DFT results

rhombohedral Hf₂Zr₂C₃O (space group R3̄m), at 15 GPa | AM05 | mean density of states in a window of roughly ±0.2 eV centred on EF: 0.287 states/eV per atom
trigonal Ti₂FeF₉ (space group P3̄m1) | DFT (LDA) | magnetization M: 0.2 μB per atom
SiO2 (space group P6322), -0.8% uniaxial strain along [11-20] | DFT-HSE06 | CBM effective mass: 0.57 m0 [experimental value: SiO2 (amorphous): electron mass = 0.5 m_e (film, tunnelling effective mass, thermally grown thin oxide, Fowler-Nordheim tunnelling)]
tetragonal RbMnCl₃ (space group P4/mbm), spins parallel | PBEsol+U | magnetization M: 1.0 μB per atom